| Formula | System | Functional | Remark | Quadrupole coupling C_Q of ¹⁷O [MHz] |
|---|---|---|---|---|
| melt-quenched amorphous InGaZnO4 (quench rate 3 K/ps) | O atom (bonded to 1 In, 1 Ga and 1 Zn; to 1 In, 1 Ga and 2 Zn without the defect; 2.53 Å from the defect) at an O vacancy holding two H (charge 0; as two H on metals; the missing O was bonded to 1 In, 1 Ga and 1 Zn; nearest metals Zn at 2.1 Å, In at 2.1 Å, Zn at 2.7 Å, Ga at 3.0 Å and Ga at 3.1 Å) | LAK on r2SCAN geometries | such values missed their lab check; a learned potential made the glass | 4.25 |